DFT results

| crystal | symmetry | system | theory | D(E) averaged from about 0.4 eV below to about 0.4 eV above EF [states/eV per atom] |
|---|---|---|---|---|
| ZrTi3C2S2 | P3m1, #156 | neutral sulfur-site vacancy (VS) (next to 6 Ti), calculated in a cell of 32 atoms | SCAN+rVV10 | 0.346 |